crystal; symmetry; case; theory; remark; A(¹³C) principal value (smallest in magnitude) [MHz]; ¹³C hyperfine principal value A2 (intermediate in magnitude) [MHz]; principal ¹³C hyperfine coupling constant of largest magnitude [MHz]; core polarisation term of the ¹³C isotropic HFCC [MHz]
C; Fd-3m; Be on C's site next to a vacancy of C, charge +1, spin 1/2, about Cs symmetry, nucleus: C with 3 C at 1.50 to 1.51 Å, 4.1 Å from the atom with the most spin; hybrid DFT (HSE06); may not be the lowest state of this charge; 40.1; 41.5; 121; -30.4
3C-SiC; F-43m; B–Al defect pair (BC–AlSi), 3C polytype, charge -1, spin 1/2, about C3v symmetry, nucleus: C with 4 Si at 1.88 to 1.89 Å, 6.31 Å from the atom with the most spin, mean of 3 alike; hybrid DFT (HSE06); -; 2.04; 2.09; 4.61; -0.84
m-ZrO2; -; Ta–C defect pair (TaZr–CO), charge 0, spin 1/2, on the O site with 4 Zr at a mean 2.21 Å, about C1 symmetry, nucleus: C with 1 Ta at 2.04 Å and 3 Zr at 2.25 to 2.35 Å, part of the defect and with the most spin; hybrid DFT (HSE06); this charge is never the stable one; -26.2; -29.3; 144; -67.9